Simulation summary

r2SCAN+rVV10 predicts that the band of the Ge-Cl stretch of Cl bonded to Ge (one mode per cell) at the reacting site before the step SiCl2(g) + Cl* → SiCl3* (at a surface Ge atom next to Si) on Cl-terminated Si(001)-(2×1) (A<sub>cell</sub> = 2.4 nm²) (remark: not checked against measurements; this method's intensities are noisy on Si and Ge, and weak ones by twofold or more) has an IR band intensity per simulation cell (electric field along the surface normal) of 8.2 km/mol.
PBEsol gives the band of the bend of OH bonded to Si (mixed with the Si-O stretch of OH bonded to Si; motion of the slab's own bonds; the 4th highest in wavenumber of 4 such; 3 modes per cell) on amorphous SiO<sub>2</sub> surface carrying 4.1 × 10¹⁴ OH/cm² (A<sub>cell</sub> = 1.5 nm²) (remark: not checked against measurements; one small patch, and a learned potential made the glass; less sure, as it couples to atoms that were held; rough, from few k-points) a sum of the two in-plane components of the infrared intensity per cell of 750 km/mol.
PBEsol predicts that the band of the C-H stretch of CH3 bonded to N (the highest in wavenumber of 3 such; one mode per cell) at the reacting site after the step N-H* + SiMe2(NMe2)2 → N-SiMe(NMe2)2* + CH4 on (0001) surface of β-Si<sub>3</sub>N<sub>4</sub> bearing 6.0 NH<sub>2</sub> and 6.0 NH per square nanometer (A<sub>cell</sub> = 1.5 nm²) (remark: not checked against measurements; the product may have lower forms) has an IR band intensity per simulation cell (electric field along the surface normal) of 2.9 km/mol.
r2SCAN+rVV10 gives the band of the O-H stretch of hydrogen-bonded OH bonded to two Hf (the higher in wavenumber of 2 such; one mode per cell) at the reacting site before the step (O)2HfCl2* + H2O → (O)2HfCl(OH)* + HCl (earlier: HfCl4 binds at O-H and loses Cl as HCl, then the grafted group loses Cl as HCl to another O-H) on hydroxylated (-111) surface of monoclinic HfO<sub>2</sub> with 2.3 terminal OH/nm² and 2.3 bridging OH/nm² (A<sub>cell</sub> = 1.3 nm²) (remark: not checked against measurements) an IR band intensity per simulation cell (electric field along the surface normal) of 16 km/mol.